Simulation summary

PBEsol predicts that Ag1 Ga1 Zr1 (#12) has a bulk modulus B_0 of 124 GPa.